AM05 predicts that CoGa2(010) (#70) (slab thickness = 8.7 Å) (remark: doubtful: it includes the strain energy of another functional's geometry) has a surface energy of 1.55 J/m².
DFT-PBEsol predicts that Hf5Co4Zn(110) (#123) (slab thickness = 8.9 Å) has a surface energy of 1.84 J/m².
DFT-r2SCAN gives MoAl(001) (#227) (slab thickness = 4.6 Å) a surface energy of 2.54 J/m².
DFT-r2SCAN gives Ag2Cu3(001) (#139) (slab thickness = 8.7 Å) a surface energy of 0.98 J/m².